Formula	Space group	Method	Result
zinc-blende InP	F-43m, no. 216	an optimally tuned hybrid (PBE-based, with a spin-orbit correction)	calculated direct–fundamental bandgap difference (optimally tuned hybrid functional) 0.00 eV
Th3Os	Cmcm, no. 63	r2SCAN	net spin moment 0.00 Bohr magnetons per atom